At the HSE06 on r²SCAN+rVV10 geometries level, Ruddlesden-Popper-type Ca₃Ti₂O₇ (relaxed to zero stress) (remark: not checked against measurements) shows an energy relative to 2 perovskite CaTiO3 + 1 rock-salt CaO of 52.3 meV per formula unit.